Calculated properties

Q: What does PBEsol ΔSCF on r2SCAN geometries give for arsenic-site tellurium complexed with an arsenic monovacancy (Te_{As}–V_{As}) in B3 AlAs (charge 0, atom: Te with 4 Al at 2.67 to 3.10 Å, part of the defect) (remark: such values missed their lab check, which had only other elements; one k-point can split like atoms by about 0.3 eV)?
A: The core-level Te 3d binding-energy shift (relative to Te on As's site at charge +1) is -0.53 eV.